Simulation summary

r2SCAN, harmonic run on NbNiB3 in Cmcm finished: r2SCAN frequency of the lowest optical mode at Γ (negative values denote imaginary frequencies) = 127 cm^-1, max. phonon frequency at q = 0 (r2SCAN, without NAC) = 834 cm^-1, minimum r2SCAN phonon frequency at cell-doubling zone-boundary points (negative if imaginary) = 45 cm^-1, largest imaginary phonon frequency (r2SCAN, given as negative, 0 if none) = 0 cm^-1, maximum phonon energy ħω_max (r²SCAN) = 847 cm^-1, first moment of the normalized r2SCAN phonon density of states = 438 cm^-1
r2SCAN, harmonic run on TiBi2O5 in Cmc21 finished: r2SCAN frequency of the lowest optical mode at Γ (negative values denote imaginary frequencies) = 59 cm^-1, max. phonon frequency at q = 0 (r2SCAN, without NAC) = 864 cm^-1, minimum r2SCAN phonon frequency at cell-doubling zone-boundary points (negative if imaginary) = 31 cm^-1, largest imaginary phonon frequency (r2SCAN, given as negative, 0 if none) = 0 cm^-1, maximum phonon energy ħω_max (r²SCAN) = 879 cm^-1, first moment of the normalized r2SCAN phonon density of states = 306 cm^-1